monoclinic AuVSe3 (P2_1/m, monoclinic) by r2SCAN+rVV10 -> formation energy from the elements -0.52 eV per atom
tetragonal LaRh2Pt5Al4 (I4/mmm, tetragonal) by r2SCAN -> formation energy from the elements -1.08 eV per atom
orthorhombic ScSn (Cmcm, orthorhombic), non-spin-polarized by r2SCAN -> formation energy from the elements -0.66 eV per atom
trigonal CaCuZnMnSe4 (P3m1, trigonal) by r2SCAN -> formation energy from the elements -1.03 eV per atom
monoclinic W2O5I2 (C2/c, monoclinic) by r2SCAN+D4 -> formation energy from the elements -1.78 eV per atom
monoclinic Y2MgSiO6 (P2_1, monoclinic) by r2SCAN+U -> formation energy from the elements -3.56 eV per atom
GdCu3O3 (Pnna) by r2SCAN -> formation energy from the elements -1.63 eV per atom
BaFeTe3 (P21/c) by r2SCAN -> formation energy from the elements -0.83 eV per atom
cubic Ga8BiAs6N (F-43m, cubic) by r2SCAN -> formation energy from the elements -0.23 eV per atom
monoclinic ZnAu3GaSe4 (P2/m, monoclinic) by r2SCAN+rVV10 -> formation energy from the elements -0.22 eV per atom
Mo2S5 (R-3m) by r2SCAN+rVV10 -> formation energy from the elements -0.56 eV per atom
monoclinic gold monoselenide (AuSe) (C2/m, monoclinic) by r2SCAN -> formation energy from the elements -0.13 eV per atom; vs measured: formation enthalpy = -1.9 kcal/mol (α, 298 K)
trigonal TiFe2Ni4Zn2Al3 (P-3m1, trigonal) by r2SCAN -> formation energy from the elements -0.38 eV per atom
rhombohedral HfSnN2 (R-3m, rhombohedral) by r2SCAN -> formation energy from the elements -0.70 eV per atom
tetragonal TiFe2 (I4/mmm, tetragonal) by r2SCAN -> formation energy from the elements -0.12 eV per atom; vs measured: TiFe2 (P63/mmc): formation enthalpy = -87.446 kJ/mol (298 K)
gadolinium orthoaluminate perovskite by r2SCAN -> formation energy from the elements -3.58 eV per atom; vs measured: formation enthalpy = -1785 kJ/mol, or -3.7001 eV/atom (perovskite, 298 K)
triclinic Co3NiAlSi3 (P1, triclinic) by r2SCAN -> formation energy from the elements -0.51 eV per atom
monoclinic MnAlB (C2/m, monoclinic) by r2SCAN -> formation energy from the elements -0.19 eV per atom
triclinic ScAlSiO5 (P-1, triclinic) by r2SCAN+rVV10 -> formation energy from the elements -3.40 eV per atom
Zn2GeN2 (Cm) by r2SCAN -> formation energy from the elements -0.22 eV per atom
rhombohedral CuNi2CrO6 (R3, rhombohedral) by r2SCAN+U -> formation energy from the elements -1.25 eV per atom
tetragonal BiTi2O5 (P4/mmm, tetragonal) by r2SCAN+U+rVV10 -> formation energy from the elements -2.52 eV per atom
YMo4N5 (Pca21) by r2SCAN -> formation energy from the elements -0.83 eV per atom
monoclinic La3BiS3 (Cc, monoclinic), non-spin-polarized by r2SCAN+rVV10 -> formation energy from the elements -2.12 eV per atom
trigonal PdIn2SiSe6 (P3_1, trigonal) by r2SCAN+rVV10 -> formation energy from the elements -0.47 eV per atom
YAgTe2 (R-3m), no spin by r2SCAN+rVV10 -> formation energy from the elements -1.02 eV per atom
La4Ni2Ru (I-42d) by r2SCAN -> formation energy from the elements -0.24 eV per atom
(BF3)(PF3) (P21/c) by r2SCAN+rVV10 -> formation energy from the elements -2.75 eV per atom
monoclinic Fe2PdSb6 (P2_1, monoclinic) by r2SCAN+rVV10 -> formation energy from the elements -0.09 eV per atom
triclinic RbInGeCl6 (P-1, triclinic) by r2SCAN -> formation energy from the elements -1.45 eV per atom
tetragonal MgGaAlSnAs4 (I-4, tetragonal) by r2SCAN+rVV10 -> formation energy from the elements -0.45 eV per atom
ZnBi (Pbca), no spin by r2SCAN+rVV10 -> formation energy from the elements 0.10 eV per atom